Simulation summary

Task: estimate the r2SCAN result for VCr₂C(131) (Cmcm) (ISPIN = 1).
Answer: workfunction 4.3 eV

Q: What does r2SCAN give for Hf₃MnN(110) (Cmcm)?
A: The workfunction is 3.3 eV.

Task: estimate the r2SCAN+rVV10 result for Pd₃Te₄ (R-3m).
Answer: compression modulus 65 GPa

Q: What does r2SCAN+U give for Ca₃Fe₂Zr₂SiO₁₂ (I4₁/acd)?
A: The compression modulus is 128 GPa.

Q: What does r2SCAN+U give for Ca₂VO₄ (P2₁/c) (remark: the magnetic order is undecided)?
A: The magnetic moment is 0.1 μB per atom.

Task: estimate the r2SCAN result for Sr₅Ga₆O₁₄(010) (P2₁/c).
Answer: E_surf 1.0 J m⁻²

Q: What does r2SCAN+rVV10 give for Sr₄Zr₃TiO₁₂ (P-1)?
A: The magnetic moment is 0.0 μB per atom.

Q: What does r2SCAN give for the (10-1) surface of Zr2AlGe (P21/m)?
A: The workfunction is 3.1 eV.

Task: estimate the r2SCAN result for Y₃Co₃Cu (Cmcm).
Answer: magnetic moment 0.0 μB per atom

Task: estimate the r2SCAN result for monoclinic germanium phosphide.
Answer: crystallographic density Dx 3.77 g/cm3, energy above the lowest-energy combination of other phases -13 meV/atom and E_coh 3.66 eV atom⁻¹
When GeP (tetragonal high-pressure phase (distorted NaCl), quenched, I4mm) is measured, the density is 4.9 g/cm³ (X-ray density).

Task: estimate the HSE06 result for Gd₃Si₂O₈Br (Ima2).
Answer: theoretical smallest direct band-gap energy Eg,dir 5.66 eV and bandgap calculated with spin–orbit coupling (SOC) 5.46 eV

Q: What does r2SCAN give for the O interstitial (Oᵢ) in ditungsten carbide (Pbcn)?
A: The interstitial oxygen binding energy is 0.27 eV, the volume change on inserting one O atom is 7.9 Å^3 and the M_tot(host cell + one O atom) − M_tot(host cell) is 0.00 Bohr magnetons.